First-principles data

r²SCAN run on orthorhombic In₄B₄P₂Sb₃As₃ (Fmm2) finished: ΔHf = 0.11 eV atom⁻¹
r²SCAN run on Ti3NbGe5Si3 (P2), neutral Nb-on-Ge antisite (next to 8 Ge, 2 Nb, 1 Si and 3 Ti), 36-atom cell, from the pure elements finished: E_form = 1.27 eV
optB86b-vdW run on nevskite (bismuth monoselenide), cadmium replacing bismuth (Cd_Bi) (site 2 of 3), 1 out of 18 (remark: doubtful) finished: M_tot per cell = 0.001 μ_B, highest spin magnetic moment among all atomic sites = 0.000 μ_B
r²SCAN+SOC run on Ti2Ni-type Hf₂Rh, titanium replacing hafnium (Ti_Hf) (6-fold site), 1 out of 16 (remark: doubtful: it includes the strain energy of another functional's geometry) finished: energy of substitution = 0.05 eV